Simulation summary

| Crystal | Symmetry | System | Theory | Result |
|---|---|---|---|---|
| tetragonal VPt7 | I4/mmm, tetragonal | (100) surface, 7.8 Å film | DFT (PBEsol) | mean density of states in a window of roughly ±0.2 eV centred on EF 1.046 states/eV per atom; largest single-site spin moment (m_max) 0.000 Bohr magnetons |
| tetragonal MgHfZn | P4/nmm, tetragonal | (100) surface, 9.6 Å film | r2SCAN+SOC | mean density of states in a window of roughly ±0.2 eV centred on EF 0.582 states/eV per atom |